Calculated properties

| formula | space group | system | method | remark | result |
|---|---|---|---|---|---|
| V2WTa2C5 | R3m | neutral W on the Ta site (site 1 of 2), periodic cell with 40 atoms | HSE06 | doubtful: the cells may differ in a second way, such as a distortion that only some of them made, so their differences needn't come from the stated change | density of states within about 0.4 eV of the Fermi level 0.344 states/eV per atom |
| Ta3V3RhNi | R3 | - | WC | - | density of states within about 0.4 eV of the Fermi level 1.023 states/eV per atom |
| Ag2InNiF8 | P2/m | neutral vacant Ag site, periodic cell with 24 atoms | HSE06 | - | density of states within about 0.4 eV of the Fermi level 0.098 states/eV per atom; spin polarisation near the Fermi level 99.80 %; net spin moment of the cell 1 μB; largest spin moment on one atom 1.600 μB |
| WNiGe | Pnma | - | WC | - | density of states within about 0.4 eV of the Fermi level 0.482 states/eV per atom |
| TiTa2Mo5 | I4/mmm | - | BEEF-vdW | - | density of states within about 0.4 eV of the Fermi level 0.821 states/eV per atom |
| LiLaGe2 | Pnma | - | r2SCAN+rVV10+SOC | - | density of states within about 0.4 eV of the Fermi level 0.256 states/eV per atom |
| WB | C2/c | substitutional Cd impurity at the W site, substituted fraction x = 1/14 | r2SCAN+rVV10+SOC | - | density of states within about 0.4 eV of the Fermi level 0.351 states/eV per atom |
| Y6PdIn2 | P-62m | neutral In self-interstitial, periodic cell with 27 atoms | PBEsol | - | density of states within about 0.4 eV of the Fermi level 1.046 states/eV per atom |
| Cu3ZnF8 | Cm | substitutional Sb impurity at the Cu site (site 2 of 3), substituted fraction x = 1/9 | LDA+U | - | density of states within about 0.4 eV of the Fermi level 0.151 states/eV per atom; spin polarisation near the Fermi level -100 %; net spin moment of the cell 6.998 μB; largest spin moment on one atom 0.730 μB |
| MoFeRhNi | I-4m2 | - | r2SCAN | - | density of states within about 0.4 eV of the Fermi level 0.646 states/eV per atom; spin polarisation near the Fermi level -17.50 %; largest spin moment on one atom 2.873 μB |
| Zr4NbGa3 | I4/mcm | - | HSE06 | - | density of states within about 0.4 eV of the Fermi level 0.760 states/eV per atom |
| ScPt6Al | P4/mmm | neutral B interstitial, 32-atom cell | HSE12 | - | density of states within about 0.4 eV of the Fermi level 0.351 states/eV per atom |
| Sb4AsTe7 | P-3m1 | substitutional Ge impurity at the As site, substituted fraction x = 1/4 | rVV10 | doubtful | density of states within about 0.4 eV of the Fermi level 0.352 states/eV per atom |
| PtAu3 | Pmm2 | substitutional Pd impurity at the Au site (site 1 of 3), substituted fraction x = 1/24 | optPBE-vdW | - | density of states within about 0.4 eV of the Fermi level 0.490 states/eV per atom |
| V7SiAl4C4 | P-3m1 | middle pair | r2SCAN | - | density of states within about 0.4 eV of the Fermi level 0.558 states/eV per atom; interaction energy of the pair (negative for attraction) 0.522 eV |
| Ba6IrO2 | C2/m | substitutional Ca impurity at the Ba site (next to 3 O), substituted fraction x = 1/18 | MGGAC | - | density of states within about 0.4 eV of the Fermi level 0.663 states/eV per atom |
| NiPd3Au3In2 | Cm | - | r2SCAN | - | density of states within about 0.4 eV of the Fermi level 0.454 states/eV per atom; energy of mixing from Pd4Au3In2 and Ni4Au3In2 in the C2/m structure 14.65 meV/atom |
| Sc3Sb2Te | C2/m | substitutional Sn impurity at the Sb site, substituted fraction x = 1/10 | r2SCAN | - | density of states within about 0.4 eV of the Fermi level 0.363 states/eV per atom |
| Ta4Nb3 | R-3m | neutral vacant Nb site (next to 1 Nb and 7 Ta), periodic cell with 28 atoms | HSE12s | - | density of states within about 0.4 eV of the Fermi level 1.070 states/eV per atom |
| Sr2CuO3 | Immm | - | LDA | - | density of states within about 0.4 eV of the Fermi level 0.130 states/eV per atom |
| VCo3Si5 | I-4m2 | substitutional Ni impurity at the Co site (next to 8 Si), substituted fraction x = 1/12 | r2SCAN+rVV10 | - | density of states within about 0.4 eV of the Fermi level 0.310 states/eV per atom |
| SrRh6Sb3As | P-6m2 | substitutional Ni impurity at the Rh site (11-fold site), substituted fraction x = 1/18 | HSE06 | - | density of states within about 0.4 eV of the Fermi level 0.347 states/eV per atom |
| Ti2NbMoSe8 | Cm | neutral vacant Se site (site 6 of 8), periodic cell with 24 atoms | r2SCAN+rVV10 | doubtful | density of states within about 0.4 eV of the Fermi level 0.346 states/eV per atom; spin polarisation near the Fermi level 19.77 %; net spin moment of the cell 2.161 μB; largest spin moment on one atom 0.700 μB |
| Hf2TaS4Se2 | P-3m1 | - | r2SCAN+D3(BJ) | - | density of states within about 0.4 eV of the Fermi level 0.257 states/eV per atom |
| MoNi5 | F-43m | - | r2SCAN | - | density of states within about 0.4 eV of the Fermi level 0.949 states/eV per atom |
| WTi2IrO8 | Cmm2 | substitutional F impurity at the O site (site 2 of 4), 12.5% F substitution | BLYP | - | density of states within about 0.4 eV of the Fermi level 0.448 states/eV per atom |
| La2Pt8P | Cm | neutral Pt-on-La antisite, 33-atom cell | r2SCAN | - | density of states within about 0.4 eV of the Fermi level 0.469 states/eV per atom |
| Zr2O | P-31m | - | r2SCAN+SOC | doubtful: the average over energy may be far from the value at the Fermi level itself, and can even change the other way | density of states within about 0.4 eV of the Fermi level 0.434 states/eV per atom |
| SrYAl4 | F-43m | neutral Sr self-interstitial, periodic cell with 24 atoms | HISS | - | density of states within about 0.4 eV of the Fermi level 0.337 states/eV per atom |
| Ti3Ge | I4/mmm | - | HSE06 | - | density of states within about 0.4 eV of the Fermi level 0.681 states/eV per atom |
| YNi4Zn8 | C2/m | Co substituting for Ni, 1 in 8 | HSEsol | - | density of states within about 0.4 eV of the Fermi level 0.398 states/eV per atom |
| TaWMo2Se8 | Imm2 | Sc substituting for Mo, 1 in 4 | rVV10 | - | density of states within about 0.4 eV of the Fermi level 0.596 states/eV per atom |